{"compound": "gas-phase dissociative ionization e⁻ + Si(NEt2)2 → Si(NEt2)⁺ + NEt2 + 2 e⁻", "method": "ωB97M-V//ωB97X-D3(BJ)", "remark": "not checked against measurements", "thermochemical threshold at 0 K [eV]": 9.42}
{"compound": "the gas-phase dissociative electron attachment e⁻ + ZnHEt → ZnEt + H⁻", "method": "PBE0-D3(BJ)//ωB97X-D3(BJ)", "remark": "not checked against measurements", "thermochemical threshold at 0 K [eV]": 2.57}
{"compound": "gas-phase dissociative electron attachment e⁻ + ZrCl2(NEt2) → ZrCl2⁻ + NEt2", "method": "PBE0-D3(BJ)//ωB97X-D3(BJ)", "remark": "not checked against measurements", "thermochemical threshold at 0 K [eV]": 2.73}
{"compound": "dissociative ionization of gaseous InOCl into InCl + O⁺ + 2 e⁻ by electron impact", "method": "PBE0-D3(BJ)//ωB97X-D3(BJ)", "remark": "not checked against measurements", "thermochemical threshold at 0 K [eV]": 15.90}
{"compound": "gas-phase dissociative electron attachment e⁻ + SnH3(NEt2) → SnH3 + NEt2⁻", "method": "PBE0-D3(BJ)//ωB97X-D3(BJ)", "remark": "not checked against measurements", "thermochemical threshold at 0 K [eV]": 1.79}
{"compound": "gas-phase DEA channel In(OH2) + e⁻ → In⁻ + H2O", "method": "r²SCAN-D4//ωB97X-D3(BJ)", "remark": "not checked against measurements; an atom's spin-orbit lowering may be too small", "thermochemical threshold at 0 K [eV]": -0.29}
{"compound": "the gas-phase dissociative ionization e⁻ + MoO2Cl2 → MoOCl2⁺ + O + 2 e⁻", "method": "r²SCAN-D4//ωB97X-D3(BJ)", "remark": "not checked against measurements", "thermochemical threshold at 0 K [eV]": 15.37}
{"compound": "electron-impact ion-pair formation from gas-phase MoHF2 giving MoF2⁺ and H⁻", "method": "ωB97M-V//ωB97X-D3(BJ)", "remark": "not checked against measurements", "thermochemical threshold at 0 K [eV]": 10.62}
{"compound": "the gas-phase ion-pair formation e⁻ + Nb(SiH3)Cl4 → Nb(SiH3)Cl3⁺ + Cl⁻ + e⁻", "method": "PBE0-D3(BJ)//ωB97X-D3(BJ)", "remark": "not checked against measurements", "thermochemical threshold at 0 K [eV]": 7.47}
{"compound": "gas-phase dissociative ionization e⁻ + BMe2(iPr) → BMe2 + iPr⁺ + 2 e⁻", "method": "ωB97M-V//ωB97X-D3(BJ)", "remark": "not checked against measurements", "thermochemical threshold at 0 K [eV]": 11.37}
{"compound": "electron-impact ion-pair formation from gas-phase SiF2ClI giving SiF2I⁺ and Cl⁻", "method": "B2GP-PLYP-D3(BJ)//ωB97X-D3(BJ)", "remark": "not checked against measurements", "thermochemical threshold at 0 K [eV]": 9.27}
{"compound": "dissociative ionization of gaseous InBrI into InI + Br⁺ + 2 e⁻ by electron impact", "method": "ωB97M-V//ωB97X-D3(BJ)", "remark": "not checked against measurements", "thermochemical threshold at 0 K [eV]": 13.20}
{"compound": "dissociative ionization of gaseous CHBrI2 into CHI2 + Br⁺ + 2 e⁻ by electron impact", "method": "CCSD(T)//ωB97X-D3(BJ)", "thermochemical threshold at 0 K [eV]": 14.13}
{"compound": "gas-phase dissociative ionization e⁻ + ZrCl4(py) → ZrCl3(py)⁺ + Cl + 2 e⁻", "system": "py: pyridine", "method": "PBE0-D3(BJ)//ωB97X-D3(BJ)", "remark": "not checked against measurements", "thermochemical threshold at 0 K [eV]": 10.28}
{"compound": "ionizing electron collision with gas-phase CF3OCF=CF2 that yields the CF3OCCF2 cation, a neutral F atom and 2 free electrons", "system": "parent molecule: perfluoro(methyl vinyl ether)", "method": "B2GP-PLYP-D3(BJ)//ωB97X-D3(BJ)", "remark": "this method's mean absolute error is over its lab check's limit", "thermochemical threshold at 0 K [eV]": 14.11}
{"compound": "the gas-phase dissociative electron attachment e⁻ + B(O)H → BH + O⁻", "method": "CCSD(T)//ωB97X-D3(BJ)", "remark": "not checked against measurements", "thermochemical threshold at 0 K [eV]": 8.05}
{"compound": "reaction Bi(NH2)2(g) + e⁻ → Bi(NH2)⁺(g) + NH2⁻(g) + e⁻", "method": "PBE0-D3(BJ)//ωB97X-D3(BJ)", "remark": "not checked against measurements", "thermochemical threshold at 0 K [eV]": 8.75}
{"compound": "gas-phase DEA channel Ga(NH2) + e⁻ → Ga⁻ + NH2", "method": "B2GP-PLYP-D3(BJ)//ωB97X-D3(BJ)", "remark": "not checked against measurements; an atom's spin-orbit lowering may be too small", "thermochemical threshold at 0 K [eV]": 3.51}
{"compound": "the gas-phase dissociative ionization e⁻ + Me2S2 → CH3SS + CH3⁺ + 2 e⁻", "system": "parent molecule: dimethyl disulfide", "method": "r²SCAN-D4//ωB97X-D3(BJ)", "remark": "not checked against measurements", "thermochemical threshold at 0 K [eV]": 12.32}
{"compound": "dissociative electron ionisation of an isolated VO(OH)3 molecule into VO(OH)2⁺, neutral OH and 2 outgoing electrons", "method": "ωB97M-V//ωB97X-D3(BJ)", "remark": "not checked against measurements", "thermochemical threshold at 0 K [eV]": 12.82}
{"compound": "the gas-phase ion-pair formation e⁻ + TaHCl3 → TaCl3⁺ + H⁻ + e⁻", "method": "B2GP-PLYP-D3(BJ)//ωB97X-D3(BJ)", "remark": "not checked against measurements", "thermochemical threshold at 0 K [eV]": 9.78}
{"compound": "electron-impact ion-pair formation from gas-phase MnOBr2 giving MnBr2⁺ and O⁻", "method": "ωB97M-V//ωB97X-D3(BJ)", "remark": "not checked against measurements; unsure, as CCSD(T) disagrees; spin-contaminated", "thermochemical threshold at 0 K [eV]": 10.93}
{"compound": "gas-phase dissociative electron attachment e⁻ + ZnMe(dmae) → ZnMe + dmae⁻", "system": "dmae: 2-dimethylaminoethoxo", "method": "ωB97M-V//ωB97X-D3(BJ)", "remark": "not checked against measurements", "thermochemical threshold at 0 K [eV]": 2.46}
{"compound": "gas-phase negative ion formation via e⁻ + TiClI → TiCl⁻ + I", "method": "CCSD(T)//ωB97X-D3(BJ)", "remark": "not checked against measurements", "thermochemical threshold at 0 K [eV]": 2.40}
{"compound": "dissociative electron ionisation of an isolated MoH(CO)4 molecule into MoH(CO)3⁺, neutral CO and 2 outgoing electrons", "method": "PBE0-D3(BJ)//ωB97X-D3(BJ)", "remark": "not checked against measurements", "thermochemical threshold at 0 K [eV]": 8.89}
{"compound": "gas-phase dissociative electron attachment e⁻ + MoCpCl → MoCl⁻ + Cp", "method": "B2GP-PLYP-D3(BJ)//ωB97X-D3(BJ)", "remark": "not checked against measurements; a ground state's spin is unsure", "thermochemical threshold at 0 K [eV]": 3.05}
{"compound": "gas-phase dissociative ionization e⁻ + Ir(C5Me5)(C2H4) → Ir(C5Me5)⁺ + C2H4 + 2 e⁻", "method": "B2GP-PLYP-D3(BJ)//ωB97X-D3(BJ)", "remark": "not checked against measurements", "thermochemical threshold at 0 K [eV]": 8.77}
{"compound": "the gas-phase dissociative electron attachment e⁻ + GeMe3I → GeMe3 + I⁻", "method": "r²SCAN-D4//ωB97X-D3(BJ)", "remark": "not checked against measurements", "thermochemical threshold at 0 K [eV]": 0.13}
{"compound": "gas-phase negative ion formation via e⁻ + CoCl3 → CoCl2⁻ + Cl", "method": "r²SCAN-D4//ωB97X-D3(BJ)", "remark": "not checked against measurements", "thermochemical threshold at 0 K [eV]": 0.01}
{"compound": "gas-phase EI fragmentation InH2 + e⁻ → [InH]⁺ + H + 2e⁻", "method": "B2GP-PLYP-D3(BJ)//ωB97X-D3(BJ)", "remark": "not checked against measurements", "thermochemical threshold at 0 K [eV]": 9.25}
{"compound": "gas-phase dissociative ionization e⁻ + SnHEt → SnEt⁺ + H + 2 e⁻", "method": "PBE0-D3(BJ)//ωB97X-D3(BJ)", "remark": "not checked against measurements", "thermochemical threshold at 0 K [eV]": 9.21}
{"compound": "the gas-phase dissociative electron attachment e⁻ + BCl2(NHtBu) → BCl2 + NHtBu⁻", "method": "ωB97M-V//ωB97X-D3(BJ)", "remark": "not checked against measurements", "thermochemical threshold at 0 K [eV]": 4.91}